DFT results

[PBEsol on HSE06 geometries] monoclinic zirconia, C_O–V_O, charge -1, spin 1/2, on the O site with 4 Zr at a mean 2.21 Å and the O site with 3 Zr at a mean 2.09 Å, about C1 symmetry, nucleus: Zr with 6 O at 2.04 to 2.28 Å, with the most spin (remark: hardly checked against measurements for such a metal; much of the isotropic part may be the PAW potential's error; the isotropic part is numerically unsure by about 3 MHz; the orbital term is left out, and may be large; the isotropic part lacks core polarization): isotropic component of the ⁹¹Zr hyperfine tensor = -95.0 MHz
[r²SCAN on HSE06 geometries] HfZrO4 (Pc), vacancy of O, polar orthorhombic phase, Hf and Zr in alternate (001) planes, charge -1, spin 1/2, on the O site with 2 Hf and 2 Zr at a mean 2.19 Å, about C1 symmetry, nucleus: Zr with 6 O at 2.10 to 2.42 Å, with the most spin (remark: hardly checked against measurements for such a metal; much of the isotropic part may be the PAW potential's error; the isotropic part is numerically unsure by about 3 MHz; the orbital term is left out, and may be large; the isotropic part lacks core polarization; in a test radical the isotropic part was over 25% off the all-electron value): isotropic component of the ⁹¹Zr hyperfine tensor = 26.7 MHz